Simulation summary

MnSnF4 [I41md]
functional: r2SCAN+U
highest spin moment in any atom-centred sphere: 4.26 μB
mean spin-splitting energy over the uppermost 1 eV of the occupied bands: 0.095 eV
splitting between spin-up and spin-down bands averaged over the bottom 1 eV of empty states: 0.025 eV
energy difference E_non-AM − EAM between the most stable non-altermagnetic and altermagnetic orders: 2.8 meV per magnetic atom

La2Cu2O5 [P42/m]
functional: r2SCAN+U
highest spin moment in any atom-centred sphere: 0.60 μB
energy difference E_non-AM − EAM between the most stable non-altermagnetic and altermagnetic orders: -15 meV per magnetic atom

triclinic C₂₄H₃₀Fe₄O₁₄ [P1̄]
functional: r2SCAN+rVV10
highest spin moment in any atom-centred sphere: 3.63 μB

monoclinic Fe₂VBr₈ [C2/m]
functional: r2SCAN+U+rVV10
highest spin moment in any atom-centred sphere: 3.81 μB

tetragonal TiCr₂Al₅ [I4/mmm]
functional: DFT (r2SCAN)
highest spin moment in any atom-centred sphere: 3.00 μB

triclinic Ni₅(PO₄)₄ [P1̄]
functional: r2SCAN+U
highest spin moment in any atom-centred sphere: 1.72 μB

OsBr2Cl2 [Cmmm]
functional: r2SCAN+rVV10
highest spin moment in any atom-centred sphere: 1.07 μB

tetragonal Ti₄NiZn₃ [P4/mmm]
functional: DFT (r2SCAN)
highest spin moment in any atom-centred sphere: 0.71 μB